| Compound | Case | Theory | Remark | Defect transition level (+1/-1) above E_V of GaAs [eV] |
|---|---|---|---|---|
| an As vacancy near the interface of Al2O3 on Ga-terminated GaAs(001) | 1.7 Å into the GaAs from interface 1, the upper cation-terminated (001) face of GaAs against Al2O3, at a site bonded to 4 Ga | r2SCAN | one site in one model; the defect moves or rebonds away from this site; includes a wider rearrangement of the stack; a lower state of another sort isn't counted; not converged with the cell's size; the same calculation in HSE06 missed its lab check | 0.65 |